Relaxed structures from a DFT study of the aqueous cleavage of the In-O bond of In(OH)2(H2O)-OSn(OH)3 (a cluster model of an oxide of In, Ga, Zn or Sn, such as IGZO or ITO) by F⁻; 3 further explicit waters

They can include metastable forms and fragments. Learned potentials proposed many of the starting structures.

An intermediate (1 F, 13 H, 1 In, 10 O and 1 Sn atoms, charge -1, singlet), relaxed in B3LYP-D4 in a continuum of water:
26
pbc="F F F"
O 0.2 -1.726 2.865
Sn 0.093 0.153 2.011
O 2.076 0.495 2.473
O -0.522 1.114 3.731
O 0.73 -0.74 0.149
In -0.001 -0.629 -1.877
O -2.088 -0.799 -1.067
O 2.255 -0.377 -2.413
O -0.046 1.968 0.973
F 0.213 -2.697 -2.032
O -0.544 -0.235 -3.847
O -1.876 -0.233 1.394
O -0.022 1.594 -1.535
H -0.664 -2.16 2.795
H -0.044 1.795 -0.52
H -0.611 0.469 4.449
H -2.707 -0.19 -1.5
H 2.788 -0.136 -1.636
H 0.697 2.542 1.215
H -2.063 -0.537 -0.065
H 2.416 0.327 -3.063
H 2.635 0.221 1.73
H 1.03 -1.645 0.326
H -2.468 0.48 1.679
H -0.671 -1.073 -4.315
H -0.803 2.02 -1.92
